Computed values

When AgGa3Sb2Te2 (P-4m2) is calculated with r2SCAN+rVV10, the calculated electronic band gap is 0.1 eV.
When MgSi(BO3)2 (R-3) is calculated with HSE, the calculated electronic band gap is 7.8 eV.